Computed values

At the r²SCAN+rVV10 level, Tl2GeCl4 (space group No. 139) shows a hole mass (in the ab plane) of 0.12 m_e and a hole mass (along c) of 3.9 m_e.
According to r²SCAN+rVV10, C10H8N2OS2 (space group No. 2) has a field gradient Vzz (O) of -17.1 ×10²¹ V/m², a field gradient's asymmetry (O) of 0.13, a quadrupole coupling size (O) of 10.6 MHz and a highest NQR line (O) of 3.16 MHz.
At the r²SCAN+rVV10 level, NaTl3In4I8 (space group No. 166) shows an electrons per atom (filled shells, Tl 6s) of 2.0, a band centre from the valence band top (filled shells, Tl 6s) of -4.85 eV, an electrons per atom (filled shells, Tl 6p) of 1.0, an electrons per atom (filled shells, In 5s) of 1.9, a band centre from the valence band top (filled shells, In 5s) of -3.22 eV and an electrons per atom (filled shells, In 5p) of 1.0.
According to r2SCAN, Cs2PaW3O12 (space group No. 166) has a reflectance (450 nm) of 17 %, a reflectance (550 nm) of 14 %, a reflectance (633 nm) of 12 % and a reflectance (650 nm) of 12 %.
At the HSE06 level, Mg2(PO4)(OH) (space group Pnma) shows a calculated band gap of 7.02 eV.
According to r2SCAN, LaNi6Zn6 (space group No. 71) has a states at the Fermi level per eV per atom of its element (La 5d) of 0.68, a states at the Fermi level per eV per atom of its element (La 4f) of 0.083, a states at the Fermi level per eV per atom of its element (Ni 3d) of 0.52 and a states at the Fermi level per eV per atom of its element (Zn 3d) of 0.011.
According to r²SCAN shifted to the HSE06 gap + spin-orbit coupling, RbTlCu2Cl4 (space group No. 23) has an onset of direct absorption at 1 per μm of 3.92 eV, a calculated onset above band gap of 0.43 eV, an onset of direct absorption at 10 per μm of 4.22 eV, a direct absorption at 589 nm of 0.00 per μm and an efficiency of an ideal solar cell 0.5 μm thick by direct absorption of 0.4 %.
According to r2SCAN, Ba4Y2Cu6O13 (space group Fmmm) has an electron mass (along a) of 0.66 m_e, an electron mass (along b) of 0.81 m_e and an electron mass (along c) of 8.2 m_e.
According to r2SCAN, Er5(BO3)2F9 (space group C2/c) has a nearest neighbours (B–O) of 1.36 Å and a nearest neighbours (Er–F) of 2.18 Å.
According to HSE06, tetragonal Zn3P2 has a calculated band gap of 1.20 eV. Experimentally, Zn3P2 (P42/nmc) has a band gap of 1.5 eV (tetragonal, direct).
According to r2SCAN, La2MgAl (space group No. 123) has a volume of 29.6 Å³/atom.
At the r2SCAN level, La3PdGa3Ge2 (space group No. 189) shows an interband ε2 (0.5 eV) of 24, an interband ε2 (0.75 eV) of 22, an interband ε2 (1 eV) of 30, an interband ε2 (1.25 eV) of 28, an interband ε2 (1.5 eV) of 30 and an interband ε2 (2 eV) of 28.
At the r²SCAN+rVV10 level, GeSb4S7 (space group No. 11) shows a mean Bader basin volume (Ge) of 18.9 Å³, a mean Bader basin volume (Sb) of 21.9 Å³ and a mean Bader basin volume (S) of 26.5 Å³.
At the r²SCAN+rVV10 level, YbSbI6 (space group C2) shows a calculated band gap with spin-orbit coupling of 0.00 eV.
According to r2SCAN, Bi2ZnZrO6 (space group R3) has an electrons per atom (filled shells, Bi 6s) of 1.8, a band centre from the valence band top (filled shells, Bi 6s) of -8.13 eV, an electrons per atom (filled shells, Bi 6p) of 1.3, a band centre from the valence band top (filled shells, Bi 6p) of -3.50 eV, an electrons per atom (filled shells, Zn 3d) of 9.9 and a band centre from the valence band top (filled shells, Zn 3d) of -4.35 eV.
According to r2SCAN, V6Mo5Sb (space group No. 71) has an elastic constant (C44) of 73.5 GPa, an elastic constant (C55) of 106 GPa and an elastic constant (C66) of 62.0 GPa.
According to r2SCAN, Mg8In2Sn (space group No. 12) has an elastic constant (C11) of 72.1 GPa, an elastic constant (C12) of 27.0 GPa, an elastic constant (C13) of 36.5 GPa, an elastic constant (C22) of 78.8 GPa, an elastic constant (C23) of 28.0 GPa and an elastic constant (C33) of 71.4 GPa.
At the r²SCAN + spin-orbit coupling level, Sr4P2Se (space group No. 227) shows a valence spin splitting of 0.00 meV, a valence spin splitting coefficient α of 0.00 eV Å, a conduction spin splitting of 0.00 meV and a conduction spin splitting coefficient α of 0.00 eV Å.
At the r2SCAN level, Zn7Al3 (space group No. 12) shows a plasma frequency of 10.46 eV, a rms Fermi velocity of 14.9 ×10⁵ m/s, a resistivity times mean free path of 7.00 ×10⁻¹⁶ Ω m², a lowest plasma frequency of 10.08 eV, a highest plasma frequency of 10.77 eV and a resistivity times mean free path along best axis of 6.61 ×10⁻¹⁶ Ω m².
At the r2SCAN level, Sc6RuSn2 (space group No. 189) shows a reflectance (450 nm) of 45 %, a reflectance (550 nm) of 45 %, a reflectance (633 nm) of 44 % and a reflectance (650 nm) of 43 %.
According to r2SCAN, Mg8AgAu2 (space group No. 71) has an elastic constant (C44) of 47.5 GPa, an elastic constant (C55) of 34.7 GPa and an elastic constant (C66) of 45.1 GPa.
At the r2SCAN level, ScPd5Al4 (space group No. 123) shows a unscreened plasma energy of free electrons of 6.54 eV, a least unscreened plasma energy over polarisations of 5.37 eV, a lowest plasmon of 16.93 eV, a plasmonic quality −ε1/ε2 at 633 nm of 1.2, a sunlight absorbed by an opaque piece of 32 % and a daylight through a 10 nm film of 55 %.
According to r2SCAN, MgAuAl4Ge2 (space group No. 166) has a formation energy of -0.27 eV/atom.
At the r2SCAN level, Sc5Bi2As2 (space group No. 64) shows a resistivity times mean free path along worst axis of 46.7 ×10⁻¹⁶ Ω m² and a spin polarisation of current of 36 %.